{"formula": "NaCuSe", "sg": "P4/nmm", "case": "+1.2% strain applied along the [110] axis", "xc": "RPBE", "calculated band gap [eV]": 0.2}